PBEsol run on GeBi2Te4, ultrathin sheet finished: wavenumber of the lowest-lying optical phonon at the Brillouin zone centre (negative if imaginary) = 31.66 cm-1
PBEsol run on indium gallium phosphide InGa2P3 [I-4m2], biaxial ε_∥ = +2.25%, (110) plane finished: lattice parameter along the a axis = 3.941 Å, lattice parameter c = 17.20 Å, density = 4.321 g/cc, mean distance to the closest neighbouring atom = 2.412 Å, minimum distance from In to its nearest neighbors = 2.534 Å, maximum distance from In to its first-shell neighbors = 2.534 Å
MACE-MPA-0 (machine-learned potential) run on AuSbW2O8 [P2] (remark: without LO-TO splitting) finished: highest phonon wavenumber at q = 0 (without LO–TO splitting) = 795 cm-1
PBEsol run on lanthanum yttrium aluminum sulfide LaYAl2S6 [R32], biaxial ε_∥ = -2.4%, (0001) plane finished: lattice parameter along the a axis = 6.513 Å, lattice parameter c = 15.50 Å, density = 4.148 g/cc, mean distance to the closest neighbouring atom = 2.417 Å, minimum distance from Y to its nearest neighbors = 2.643 Å, maximum distance from Y to its first-shell neighbors = 2.643 Å
LDA run on NiCoCu4Al6 [P2/m] (remark: doubtful: it includes the strain energy of another functional's geometry) finished: enthalpy of formation = -0.3 eV atom⁻¹
PBE run on SiMoN2 [P3m1] finished: mean atomic volume = 11 Å3/atom
r²SCAN run on trigonal BaSi2 [P-3m1], +4.5% shear strain between [11-20] and [0001] (remark: doubtful) finished: mean Fermi velocity ⟨v_F⟩ = 5.694 10⁵ m/s
r2SCAN+rVV10 run on Hg2Sb2Te5 [P-3m1] (remark: doubtful) finished: electronic DOS in a window of about ±0.2 eV centered on the Fermi energy = 0.206 states/eV per atom
PBEsol run on Ru3PtNi3Ge4 [P3m1], -2.25% biaxial strain in the (0001) plane, other dimensions held finished: mean distance to the closest neighbouring atom = 2.377 Å, minimum distance from Ge to its nearest neighbors = 2.264 Å, maximum distance from Ge to its first-shell neighbors = 2.766 Å
PBE+D3(BJ) run on titanium fluoride TiF4 [I4/mmm] (remark: doubtful) finished: wavenumber of the lowest-lying optical phonon at the Brillouin zone centre (negative if imaginary) = -122.2 cm-1
rev-vdW-DF2 run on ordered Nb0.25Ta0.75Si [Pmm2] finished: electronic DOS in a window of about ±0.2 eV centered on the Fermi energy = 0.342 states/eV per atom
PET-OMat-S (machine-learned potential) run on indium gallium aluminum antimonide In3Ga4AlSb8 [Pm] (remark: without LO-TO splitting) finished: highest phonon wavenumber at q = 0 (without LO–TO splitting) = 290 cm-1
PBE run on Li2TaAsO6 [R3] finished: calculated band gap = 2.7 eV
SCAN run on ordered Sc0.25In0.75N [Pm-3m], biaxial ε_∥ = -3%, (001) plane finished: mean atomic volume = 12 Å3/atom
r²SCAN run on Cs2VCl3Br3 [R3m], at 3 GPa finished: net magnetization = 0.1 μB per atom
MACE-MPA-0 (machine-learned potential) run on Na4MgAu [I422] finished: wavenumber of the lowest-lying optical phonon at the Brillouin zone centre (negative if imaginary) = 34.80 cm-1